{"formula": "Ni2O3", "sg": "R-3", "xc": "r2SCANh", "calculated energy band gap [eV]": 1.9}
{"formula": "MgBeAl4Si2N8", "sg": "Pm", "xc": "HSE06", "calculated energy band gap [eV]": 6.0}